First-principles data

Calculations on half-Heusler TiPtGe (space group F$\bar{4}$3m) (uniaxial [111] strain of +2%) with HSE yield a computed band gap of 1.55 eV.

With r²SCAN+rVV10, we obtain for CsClF6 (space group R-3m) (+2% uniaxial strain along [11-20]) a mean atomic volume of 17.1 Å³/atom.